DFT results

TaWMoP3 [Amm2, no. 38] by r2SCAN meta-GGA => DOS within ~0.2 eV of EF 0.412 states/eV per atom
Li4Mg2PbSn [R-3m, no. 166], under uniaxial strain of -1.5% in the [0001] direction by r2SCAN meta-GGA => DOS within ~0.2 eV of EF 0.200 states/eV per atom, ΔE vs. the undeformed cell 1.454 meV per atom, uniaxial stress (+ tensile, − compressive) -1.602 GPa
Si2GeSn [P3m1] by r2SCAN meta-GGA => DOS within ~0.2 eV of EF 0.051 states/eV per atom
CaZn2Ga2 [P4/nmm, no. 129] by AM05 => DOS within ~0.2 eV of EF 0.321 states/eV per atom
CaMn2As2 [P-3m1, no. 164], under biaxial strain of +2% in the (0001) plane by DFT (PBEsol) (remark: doubtful) => DOS within ~0.2 eV of EF 0.210 states/eV per atom
InGaPSb [R3m, no. 160], under uniaxial strain of +2.25% in the [0001] direction by r2SCAN meta-GGA => DOS within ~0.2 eV of EF 0.134 states/eV per atom
PbHg3SeTe3 [P4/mmm, no. 123] by PBEsol+D3(BJ) (remark: doubtful) => DOS within ~0.2 eV of EF 0.444 states/eV per atom
HfIr3 [Pm-3m] by DFT-LDA => DOS within ~0.2 eV of EF 0.655 states/eV per atom, average vF 5.355 10⁵ m/s
Ir4Mn3Al [Im-3m] by DFT (PBEsol) => DOS within ~0.2 eV of EF 0.650 states/eV per atom, spin polarization around the Fermi energy 89.12 %, polycrystalline shear modulus in the Voigt-Reuss-Hill approximation 88.67 GPa, Hill-averaged Young's modulus 238.1 GPa, elastic stiffness c11 297.5 GPa, elastic stiffness c12 230.2 GPa
CaZn2 [P6/mmm, no. 191] by DFT (PBEsol) => DOS within ~0.2 eV of EF 0.672 states/eV per atom, average vF 6.085 10⁵ m/s
V2CrAu [P4/mmm, no. 123] by DFT (PBE) => DOS within ~0.2 eV of EF 1.060 states/eV per atom, average vF 2.684 10⁵ m/s
TaW2Mo [P2/m] by DFT (PBE) => DOS within ~0.2 eV of EF 0.381 states/eV per atom, average vF 7.504 10⁵ m/s